First-principles data

Mg2SnS3O (Cm) by HSE06 => shortest distance from Sn to its first shell of neighbours 2.183 Å, longest distance from Sn to its first shell of neighbours 2.183 Å